DFT results

Task: estimate the ωB97M-V//ωB97X-D3(BJ) result for gaseous Cu(NMe2) (name: (dimethylamido)copper) (remark: not checked against measurements).
Answer: vertical ionization energy 6.98 eV, vertical electron affinity 0.69 eV, adiabatic electron affinity 0.80 eV and anion vertical detachment energy 0.87 eV

Q: What does B2GP-PLYP-D3(BJ)//ωB97X-D3(BJ) give for gaseous ZnCl(NH2) (name: amidochlorozinc) (remark: not checked against measurements)?
A: The vertical ionization energy is 9.78 eV, the adiabatic ionization energy is 9.37 eV, the adiabatic electron affinity is 0.40 eV and the anion vertical detachment energy is 1.59 eV.

Q: What does r2SCAN-D4//ωB97X-D3(BJ) give for gaseous Ge(O)H (name: hydridooxogermanium) (remark: not checked against measurements)?
A: The vertical ionization energy is 9.89 eV, the adiabatic ionization energy (the cation is rearranged) is 5.92 eV, the vertical electron affinity is 1.83 eV, the adiabatic electron affinity is 2.02 eV and the anion vertical detachment energy is 2.06 eV.

Q: What does r2SCAN-D4//ωB97X-D3(BJ) give for gaseous PbI3 (name: lead triiodide) (remark: not checked against measurements)?
A: The vertical ionization energy is 8.40 eV, the adiabatic ionization energy (the cation is rearranged) is 7.97 eV and the adiabatic electron affinity is 4.14 eV.

Task: estimate the PBE0-D3(BJ)//ωB97X-D3(BJ) result for gaseous B(OMe)3 (name: trimethoxyborane) (remark: not checked against measurements).
Answer: vertical ionization energy 10.13 eV and adiabatic ionization energy 9.80 eV

Task: estimate the CCSD(T)//ωB97X-D3(BJ) result for gaseous Mo(O2CH) (name: (formato)molybdenum) (remark: not checked against measurements).
Answer: vertical ionization energy 7.57 eV, adiabatic ionization energy 6.74 eV and vertical electron affinity 0.79 eV

Task: estimate the r2SCAN-D4//ωB97X-D3(BJ) result for gaseous RhCp(C2Me2)(CO) (name: (2-butyne)(carbonyl)(cyclopentadienyl)rhodium) (remark: not checked against measurements).
Answer: vertical ionization energy 7.15 eV, adiabatic ionization energy 6.78 eV, adiabatic electron affinity (the anion is rearranged) 0.36 eV and anion vertical detachment energy (the anion is rearranged) 2.24 eV

Task: estimate the ωB97M-V//ωB97X-D3(BJ) result for gaseous ScMe2 (name: dimethylscandium) (remark: not checked against measurements).
Answer: vertical ionization energy 6.12 eV, adiabatic ionization energy 6.00 eV, vertical electron affinity 0.68 eV, adiabatic electron affinity 0.73 eV and anion vertical detachment energy 0.73 eV

Q: What does r2SCAN-D4//ωB97X-D3(BJ) give for gaseous Fe(dmbd)(CO)2 (name: dicarbonyl(2,3-dimethylbutadiene)iron) (remark: not checked against measurements; a ground state's spin is unsure)?
A: The vertical ionization energy is 7.58 eV, the adiabatic ionization energy is 6.67 eV, the vertical electron affinity is 1.40 eV and the adiabatic electron affinity is 1.92 eV.

Q: What does CCSD(T)//ωB97X-D3(BJ) give for gaseous AlCpH (name: (cyclopentadienyl)hydridoaluminium) (remark: not checked against measurements)?
A: The vertical ionization energy is 6.43 eV, the adiabatic ionization energy is 5.35 eV, the vertical electron affinity is 0.33 eV, the adiabatic electron affinity (the anion is rearranged) is 1.21 eV and the anion vertical detachment energy (the anion is rearranged) is 2.09 eV.

Task: estimate the B2GP-PLYP-D3(BJ)//ωB97X-D3(BJ) result for gaseous NiCl2(cod) (name: dichloro(1,5-cyclooctadiene)nickel) (remark: not checked against measurements).
Answer: vertical ionization energy 9.07 eV, adiabatic ionization energy (the cation is rearranged) 8.71 eV, vertical electron affinity 2.37 eV and adiabatic electron affinity 2.85 eV

Task: estimate the CCSD(T)//ωB97X-D3(BJ) result for gaseous RhH (name: rhodium monohydride) (remark: not checked against measurements).
Answer: vertical ionization energy 8.40 eV and adiabatic ionization energy 8.39 eV

Task: estimate the ωB97M-V//ωB97X-D3(BJ) result for gaseous GeHBr3 (name: tribromogermane).
Answer: vertical ionization energy 10.81 eV

Q: What does r2SCAN-D4//ωB97X-D3(BJ) give for gaseous Ga(C5Me5)Me (name: methyl(pentamethylcyclopentadienyl)gallium) (remark: not checked against measurements)?
A: The vertical ionization energy is 5.89 eV, the adiabatic ionization energy is 4.95 eV, the vertical electron affinity is 0.49 eV, the adiabatic electron affinity (the anion is rearranged) is 1.32 eV and the anion vertical detachment energy (the anion is rearranged) is 2.03 eV.

Q: What does ωB97M-V//ωB97X-D3(BJ) give for gaseous MnS (name: manganese monosulfide) (remark: not checked against measurements; spin-contaminated)?
A: The vertical ionization energy is 8.02 eV and the adiabatic ionization energy is 7.93 eV.

Task: estimate the CCSD(T)//ωB97X-D3(BJ) result for gaseous LuMe2 (name: dimethyllutetium) (remark: not checked against measurements).
Answer: vertical ionization energy 5.98 eV, adiabatic ionization energy 5.96 eV, vertical electron affinity 1.08 eV, adiabatic electron affinity 1.18 eV and anion vertical detachment energy 1.16 eV

Q: What does CCSD(T)//ωB97X-D3(BJ) give for gaseous NI (name: nitrogen monoiodide) (remark: not checked against measurements)?
A: The vertical ionization energy is 9.69 eV, the adiabatic ionization energy is 9.62 eV, the vertical electron affinity is 1.03 eV, the adiabatic electron affinity (the anion is in loosely held pieces) is 1.47 eV and the anion vertical detachment energy (the anion is in loosely held pieces) is 2.87 eV.

Task: estimate the r2SCAN-D4//ωB97X-D3(BJ) result for gaseous FeF(CO)3 (name: tricarbonylfluoroiron) (remark: not checked against measurements; a ground state's spin is unsure).
Answer: vertical ionization energy 8.57 eV, adiabatic ionization energy 8.31 eV, vertical electron affinity 2.14 eV and adiabatic electron affinity 2.94 eV

Q: What does PBE0-D3(BJ)//ωB97X-D3(BJ) give for gaseous AlH(AsH3) (name: (arsine)hydridoaluminium) (remark: not checked against measurements; the neutral has a lower form)?
A: The vertical ionization energy is 7.33 eV, the adiabatic ionization energy is 6.93 eV, the vertical electron affinity is 0.35 eV and the adiabatic electron affinity (the anion is rearranged) is 2.25 eV.

Q: What does CCSD(T)//ωB97X-D3(BJ) give for gaseous W(CO)2(NH3) (name: amminedicarbonyltungsten) (remark: not checked against measurements)?
A: The vertical ionization energy is 6.69 eV, the adiabatic ionization energy is 6.47 eV, the vertical electron affinity is 0.92 eV, the adiabatic electron affinity is 1.02 eV and the anion vertical detachment energy is 1.16 eV.

Task: estimate the r2SCAN-D4//ωB97X-D3(BJ) result for gaseous Si(NEtMe)(OMe)3 (name: (ethylmethylamino)trimethoxysilane) (remark: not checked against measurements).
Answer: vertical ionization energy 7.96 eV and adiabatic ionization energy 7.31 eV

Task: estimate the CCSD(T)//ωB97X-D3(BJ) result for gaseous MeOH (name: methanol).
Answer: vertical ionization energy 11.09 eV and adiabatic ionization energy 10.81 eV

Q: What does r2SCAN-D4//ωB97X-D3(BJ) give for gaseous ZrI4 (name: zirconium tetraiodide)?
A: The vertical ionization energy is 8.96 eV.

Q: What does B2GP-PLYP-D3(BJ)//ωB97X-D3(BJ) give for gaseous Zr(vinyl)(OMe)3 (name: trimethoxo(vinyl)zirconium) (remark: not checked against measurements)?
A: The vertical ionization energy is 8.95 eV and the adiabatic ionization energy is 7.93 eV.

Task: estimate the r2SCAN-D4//ωB97X-D3(BJ) result for gaseous Ir(EtCp)(CO)2 (name: dicarbonyl(ethylcyclopentadienyl)iridium) (remark: not checked against measurements).
Answer: vertical ionization energy 7.39 eV, adiabatic ionization energy 7.25 eV, adiabatic electron affinity 0.43 eV and anion vertical detachment energy 1.20 eV

Q: What does r2SCAN-D4//ωB97X-D3(BJ) give for gaseous BCl2(AsH3) (name: (arsine)dichloroboron) (remark: not checked against measurements)?
A: The vertical ionization energy is 6.69 eV, the adiabatic ionization energy is 6.16 eV, the vertical electron affinity is 0.18 eV, the adiabatic electron affinity is 1.00 eV and the anion vertical detachment energy is 1.91 eV.

Task: estimate the r2SCAN-D4//ωB97X-D3(BJ) result for gaseous SnFCl3 (name: trichlorofluorotin) (remark: not checked against measurements).
Answer: vertical ionization energy 11.57 eV, adiabatic ionization energy 11.30 eV, vertical electron affinity 1.33 eV, adiabatic electron affinity 2.64 eV and anion vertical detachment energy 3.60 eV

Task: estimate the PBE0-D3(BJ)//ωB97X-D3(BJ) result for gaseous RhF4 (name: rhodium tetrafluoride) (remark: not checked against measurements).
Answer: vertical ionization energy 12.76 eV, vertical electron affinity 4.46 eV, adiabatic electron affinity 4.77 eV and anion vertical detachment energy 5.09 eV

Task: estimate the PBE0-D3(BJ)//ωB97X-D3(BJ) result for gaseous Mo(EtCp)(CO)2(NO) (name: dicarbonyl(ethylcyclopentadienyl)(nitrosyl)molybdenum) (remark: not checked against measurements; the double hybrid and the other functionals disagree).
Answer: vertical ionization energy 7.71 eV and adiabatic ionization energy 7.46 eV

Task: estimate the ωB97M-V//ωB97X-D3(BJ) result for gaseous GaMe2Ph (name: dimethyl(phenyl)gallium) (remark: not checked against measurements).
Answer: vertical ionization energy 8.99 eV, adiabatic ionization energy 8.51 eV, adiabatic electron affinity 0.06 eV and anion vertical detachment energy 0.82 eV

Q: What does B2GP-PLYP-D3(BJ)//ωB97X-D3(BJ) give for gaseous HfF(OH)2 (name: fluorodihydroxohafnium) (remark: not checked against measurements)?
A: The vertical ionization energy is 7.17 eV, the adiabatic ionization energy is 6.91 eV, the vertical electron affinity is 0.59 eV, the adiabatic electron affinity is 0.69 eV and the anion vertical detachment energy is 1.19 eV.

Task: estimate the PBE0-D3(BJ)//ωB97X-D3(BJ) result for gaseous VOF3 (name: trifluorooxovanadium) (remark: not checked against measurements).
Answer: vertical ionization energy 13.77 eV, adiabatic ionization energy 12.87 eV, vertical electron affinity 1.90 eV, adiabatic electron affinity 2.74 eV and anion vertical detachment energy 3.54 eV